Task: estimate the rev-vdW-DF2//r²SCAN+rVV10 result for an a-HfO2 surface after ligand exchange of 0.8 OH/nm² by F, starting from 6.7 OH/nm² (A = 1.20 nm² per surface cell) (remark: one patch of a glass that a learned potential made).
Answer: shift of the vacuum level from the unmodified surface (against the potential deep in the slab) 0.29 eV